First-principles data

HSE run on (11-20)-oriented trigonal GaMnInF6 surface [P312], film 8.1 angstroms in thickness finished: ionization energy = 7.1 eV
r²SCAN run on Ti2Fe2RhPtAl2 [P-4m2], Au substituting for Rh, 1 in 4 finished: electronic density of states near the Fermi level (within about 0.4 eV) = 0.447 states/eV per atom, spin polarisation near the Fermi level = 38.06 %, total magnetic moment per cell = 6.033 μB, largest local magnetic moment (spin contribution) = 1.482 μB
GGA-PBEsol run on Si2GeSn [Pmm2], neutral Sn vacancy (next to 2 Ge and 2 Sn), 32-atom cell finished: mean outward relaxation of the nearest neighbours around the defect = -0.407 Å, largest displacement of a host atom = 0.542 Å
LDA run on (010)-oriented monoclinic ordered Mg0.25Zn0.75Se0.25Te0.75 surface [Cm], film 10.7 angstroms in thickness finished: ionization energy = 5.6 eV
rev-vdW-DF2 run on monoclinic W3Se2S3Te [Cm] finished: E_f = -0.7 eV per atom
GGA-PBEsol run on orthorhombic GaMnZr2Hf3Sb2 [Amm2] finished: magnetization M = 0.4 μ_B/atom
r²SCAN+SOC run on monoclinic Pd2CsF5 [C2/m], F_i^×, 32-atom supercell (remark: doubtful: the cells may differ in a second way, such as a distortion that only some of them made, so their differences needn't come from the stated change) finished: electronic density of states near the Fermi level (within about 0.4 eV) = 0.432 states/eV per atom
r²SCAN run on (100)-oriented tetragonal Mn2LuGe2 surface [I4/mmm], film 5.8 angstroms in thickness (remark: doubtful) finished: work function φ = 4.4 eV
r²SCAN run on tetragonal AlCu2Pt [I-4m2], Cu_Al^×, 32-atom cell, chemical potentials of the pure elements finished: formation energy = 1.1 eV
SOGGA run on (010)-oriented orthorhombic Zn2AgPd6 surface [Fmmm], film 10.9 angstroms in thickness finished: work function φ = 5.0 eV
GGA-PBEsol run on tetragonal SnZnCu2S4 [I-42m] finished: calculated density = 4.693 g cm⁻³, average nearest-neighbour interatomic distance = 2.301 Å, lattice parameter a = 5.374 Å, lattice parameter c = 10.77 Å, mean separation ⟨d⟩ between copper and its 4 closest neighbors = 2.272 Å; vs measured: density 4.54 g/cm³ (kesterite, powder, measured density, not X-ray, direct density measurement), a = 5.427, c = 10.848 Å (kesterite, powder, X-ray diffraction)
HISS run on (100)-oriented monoclinic SnSr2S3 surface [C2/c], film 12.6 angstroms in thickness finished: ionization energy = 3.3 eV
OFR2 run on monoclinic Ni2Pd2Pt6CoMn [Pm] finished: electronic density of states near the Fermi level (within about 0.4 eV) = 1.070 states/eV per atom, spin polarisation near the Fermi level = -23.68 %, largest local magnetic moment (spin contribution) = 3.761 μB
GGA-PBEsol run on (010)-oriented orthorhombic Ga4IrFeY2 surface [Amm2], film 8.4 angstroms in thickness (remark: not the ground state) finished: calculated band gap = 0.0 eV
r²SCAN run on (110)-oriented tetragonal GaNiV surface [I4mm], film 11.3 angstroms in thickness finished: electronic density of states near the Fermi level (within about 0.2 eV) = 0.847 states/eV per atom
GGA-PBEsol run on (11-20)-oriented rhombohedral Gd2CCl surface [R-3m], film 3.6 angstroms in thickness finished: average nearest-neighbour interatomic distance = 2.384 Å, extent of the slab's atomic coordinates along the surface normal = 1.966 Å, minimum interatomic distance = 2.251 Å